K5AuCl4 (space group C2/m)
functional: DFT (r2SCAN)
hole eff. mass (directional harmonic avg.): 2.146 m_0

HgPbSnO$_{2}$Cl$_{2}$ (space group Cm, #8)
functional: DFT (r2SCAN)
hole eff. mass (directional harmonic avg.): 1.212 m_0
arithmetic mean of the Voigt and Reuss shear moduli: 13.27 GPa
Hill-averaged Young's modulus: 34.33 GPa
ν$_{H}$: 0.294
speed of sound (longitudinal, polycrystalline): 2.585 km/s
polycrystalline transverse sound velocity: 1.397 km/s

SnTi$_{2}$Pb$_{3}$O$_{9}$ (space group Cm, #8)
functional: LAK
hole eff. mass (directional harmonic avg.): 0.710 m_0

Ag$_{6}$RbCsTe$_{4}$ (space group C2/m, #12)
functional: DFT (r2SCAN)
hole eff. mass (directional harmonic avg.): 0.546 m_0
arithmetic mean of the Voigt and Reuss shear moduli: 6.84 GPa
Hill-averaged Young's modulus: 17.26 GPa
enthalpy of mixing ΔH$_{mix}$ from the P$\bar{3}$m1 end members RbAg$_{3}$Te$_{2}$ and CsAg$_{3}$Te$_{2}$: 1.010 meV/atom
ν$_{H}$: 0.262
speed of sound (longitudinal, polycrystalline): 2.055 km/s

PdNa$_{2}$H$_{6}$ (space group Fm$\bar{3}$m, #225)
functional: r2SCAN-L
remark: doubtful
hole eff. mass (directional harmonic avg.): 1.082 m_0

Cr$_{2}$Se$_{2}$ClI (space group Pmm2, #25)
functional: HSEsol
hole eff. mass (directional harmonic avg.): 0.388 m_0
max. atomic spin moment m$_{s}$: 3.142 μ_B

Al$_{2}$InNP$_{2}$ (space group I$\bar{4}$m2, #119)
functional: r2SCAN+SOC
hole eff. mass (directional harmonic avg.): 0.285 m_0

IrCoSb$_{2}$P$_{2}$ (space group Pc, #7)
functional: DFT (r2SCAN)
hole eff. mass (directional harmonic avg.): 0.408 m_0
enthalpy of mixing ΔH$_{mix}$ from the P21/c end members IrSbP and CoSbP: 20.21 meV/atom